Simulation summary

At the r2SCAN level, RhGe₃₂Si₃₁ in P-43m, No. 215 shows a density of 4.02 g/cm³, an energy above competing phases of 54 meV/atom, a cohesive energy of 4.26 eV/atom and a states at Fermi level of 0.12 per eV per atom.
At the r2SCAN+rVV10 level, Ag₃(NO₃)Se in P2₁3, No. 198 shows a density of 6.05 g/cm³, an energy above competing phases of 200 meV/atom and a cohesive energy of 3.44 eV/atom.
At the r2SCAN level, CdGeAsP in I2₁2₁2₁, No. 24 shows a density of 5.07 g/cm³, an energy above competing phases of 5 meV/atom and a cohesive energy of 2.95 eV/atom.
According to r2SCAN+rVV10, Sc₆In₂O in Fm-3m, No. 225 has a density of 4.78 g/cm³, an energy above competing phases of 25 meV/atom, a cohesive energy of 4.78 eV/atom and a states at Fermi level of 0.72 per eV per atom.